Computed values

Compound, Space group, Functional, Remark, Maximum zone-center phonon frequency (no LO-TO splitting) [cm⁻¹]
Ga2BP3, P3m1, PBEsol, without LO-TO splitting, 719